Calculated properties

Q: What does r²SCAN+rVV10 give for NaAg2PtBr8 (P2/m, no. 10)?
A: The formation energy per atom is -0.59 eV atom⁻¹.

Task: estimate the r²SCAN+U result for Tutton salt Rb2Co(SeO4)2·6H2O.
Answer: effective mass of electrons at an angle of 19° to the crystallographic a axis 0.61 m₀, m_e* (19° from c*) 0.62 m₀ and m_e*[010] 0.64 m₀